{"compound": "CeHTe", "space_group": "#187", "method": "r²SCAN", "⟨V_Bader⟩(Ce) [Å3]": 20.7, "⟨V_Bader⟩(H) [Å3]": 9.0, "⟨V_Bader⟩(Te) [Å3]": 37.0}
{"compound": "MoFe4Cu", "space_group": "#216", "method": "r²SCAN", "imaginary part of the interband dielectric function at 3 eV": 23, "imaginary part of the interband dielectric function at 5 eV": 9.0}
{"compound": "La2Rh5ZnB2", "space_group": "#127", "method": "r²SCAN", "mean atoms-in-molecules (AIM) charge on La [e]": 1.41, "mean atoms-in-molecules (AIM) charge on Rh [e]": -0.53, "mean atoms-in-molecules (AIM) charge on Zn [e]": 0.17, "mean atoms-in-molecules (AIM) charge on B [e]": -0.18}
{"compound": "AgIn5Te8", "space_group": "#5", "method": "r2SCAN+rVV10", "splitting of the top two valence bands [eV]": 0.02}
{"compound": "Al2S2BrCl", "space_group": "Cm", "method": "r2SCAN + spin-orbit coupling", "SOC-induced valence-band spin splitting [meV]": 0.00, "valence-band spin-splitting constant [eV Å]": 0.09, "conduction-band spin splitting [meV]": 1}
{"compound": "Cd2PdCl8", "space_group": "#12", "method": "r2SCAN+rVV10 shifted to the HSE06 gap", "static refractive index n(0)": 2.29, "ion-clamped dielectric constant": 5.22, "refractive index at a wavelength of 589 nm": 2.88, "long-wavelength birefringence": 0.382, "refractive-index anisotropy at 589 nm": 1.041, "E_onset (direct absorption, α = 1/μm) [eV]": 2.31}
{"compound": "Co2Ru2Ir5", "space_group": "#2", "method": "r²SCAN", "nearest-neighbour Co–Ir distance [angstrom]": 2.63, "Ru–Ru nearest-neighbor distance [angstrom]": 2.63, "nearest-neighbour Ru–Ir distance [angstrom]": 2.65}
{"compound": "CuNi5S8", "space_group": "#216", "method": "r²SCAN", "EFG tensor eigenvalue V_zz for Cu [×10²¹ V/m²]": 0.00}